Simulation summary

1. MgO, (001) film, about 8 Å thick: HSE06@PBE calculated energy gap 5.15 eV
2. Al3Cu (P4/mmm, #123), (110)-oriented surface, thickness t = 5.9 Å: GGA-PBE calculated energy gap 0.00 eV
3. CdZnSe2 (P-4m2): MACE-MPA-0+D3(BJ) (machine-learned potential) atomic volume 25.7 Å³ per atom
4. thortveitite-type Mg2As2O7 (C2/m), P substituting for As, 1 in 6: MACE-MPA-0 (machine-learned potential) substitution energy E_sub -3.89 eV
5. ScGe2SbTe5 (P3m1, #156): HSE03 calculated width of the largest electronic gap close to EF 0.589 eV, calculated E_gap (HOMO-LUMO) 0.589 eV
6. ordered Al0.5In0.5Sb (P4/mmm, #123): RPBE (remark: doubtful) electronic density of states near the Fermi level (within about 0.4 eV) 0.526 states/eV per atom
7. Nb3WS4Te4 (R3m): r2SCAN+D3(BJ)-ATM (remark: doubtful: it includes the strain energy of another functional's geometry) energy relative to the composition-weighted average of WSTe and NbSTe in their R3m forms -2.870 meV atom⁻¹
8. TaTi3Si8 (C222, #21), Mn-for-Ti substitution (MnTi) (site 2 of 2), 1/6 substitution: PET-OMat-S (machine-learned potential) substitution energy E_sub 1.02 eV
9. Pt3IrSi4 (Pm, #6), neutral missing Si atom (VSi) (site 4 of 4), supercell of 32 atoms: GGA-PBE electronic density of states near the Fermi level (within about 0.4 eV) 0.249 states/eV per atom
10. Nb3CN2 (Immm), (001) surface, 4.7 Å film: GGA-PBEsol surface energy 2.27 J/m²
11. MoSi2-type Au2Al: GGA-PBE electronic density of states near the Fermi level (within about 0.2 eV) 0.234 states/eV per atom, mean Fermi speed 11.67 10⁵ m/s
12. Hg2AsI (R3m), (11-20) surface, 8.9 Å film: LDA E_vac − E_CBM 4.20 eV
13. Pb2SnCGe2 (C2, #5): PET-OMAD-S (machine-learned potential) energy relative to the composition-weighted average of Sn3CGe2 and Pb3CGe2 in their I-4m2 forms -6.378 meV atom⁻¹
14. CoAl3, (111) thin film, t ≈ 11 Å, outermost Al atoms replaced with In: LDA calculated energy gap 0.00 eV
15. Pt3S2Se4 (C2/m, #12), neutral missing S atom (VS), supercell of 27 atoms: GFN1-xTB (tight binding) electronic density of states near the Fermi level (within about 0.4 eV) 0.387 states/eV per atom
16. MnFeCo6Si8 (R3): LDA (remark: doubtful: it includes the strain energy of another functional's geometry) energy relative to the composition-weighted average of FeCo3Si4 and MnCo3Si4 in their R3 forms 0.932 meV atom⁻¹
17. aluminum arsenide, Si-for-Al substitution (SiAl), 1/16 substitution: PBE0 calculated E_gap (HOMO-LUMO) 0.000 eV
18. GaAlN2 (Pmn21), (100) surface, 9.4 Å film: GGA-PBE (remark: doubtful: it includes the strain energy of another functional's geometry) surface energy 2.03 J/m²
19. ordered Ga0.75Al0.25N (C2/m, #12): PET-OMat-S (machine-learned potential) atomic volume 9.4 Å³ per atom
20. Pb3MgNb2O9 (P-3m1): GGA-PBE mass per unit volume 7.992 g/cm³, nearest-neighbor distance averaged over all atoms 2.132 angstrom, lattice parameter a 5.751 angstrom, lattice parameter c 7.078 angstrom, average distance from Pb to its 12 nearest neighbors 2.883 angstrom [measured: Pb3MgNb2O9 (perovskite, Pm-3m): density 8.12 g/cm³ (theoretical density)]
21. NaCu3TiSe4 (P-43m): HSE calculated energy gap 2.42 eV
22. 2H-aluminium phosphide, (11-20)-oriented surface, thickness t = 5.8 Å: LDA surface energy 1.06 J/m²
23. inverse perovskite strontium lithium hydride, neutral missing H atom (VH), 40-atom host supercell, chemical potentials taken from the elemental phases: optB88-vdW (remark: doubtful: it includes the strain energy of another functional's geometry) formation energy E_f 1.48 eV
24. PtPdSe2S2 (P21), neutral Se vacancy (site 1 of 2), 24-atom cell: rev-vdW-DF2 mean radial shift ⟨Δr⟩ of the defect's first neighbours (negative if inward) -0.070 angstrom, largest displacement magnitude among host-lattice atoms 0.360 angstrom